Calculated properties

Sb/1T-SnS₂ monolayer (single adatom) by HSE06//r2SCAN+rVV10 (remark: the same calculation in r2SCAN+rVV10 missed its lab check on barriers; the program warned about an electronic state) => lowest hopping diffusion barrier 0.139 eV
isolated Sn adatom on Pd(100) by r2SCAN+rVV10 (remark: this method missed its lab check on barriers; the slab's magnetism may be an artefact) => lowest hopping diffusion barrier 0.921 eV, adatom–surface atom exchange barrier, Eex 0.884 eV
a single Co adatom on one layer of pseudomorphic Ru on Ir(111) by RPBE (remark: not checked against measurements; the added element's arrangement is assumed) => lowest hopping diffusion barrier 0.265 eV
H/1T-ZrS₂ monolayer (single adatom) by PBEsol (remark: the same calculation in r2SCAN+rVV10 missed its lab check on barriers) => lowest hopping diffusion barrier 0.418 eV